First-principles data

DFT-r2SCAN gives a complex of carbon at the silicon position and phosphorus at the silicon position in β-Si3N4 (charge +1, Cs symmetry, local vibrational mode: the 3rd highest of 5) a harmonic vibrational frequency shift on substituting ¹³C for the defect's ¹²C of -26.8 1/cm.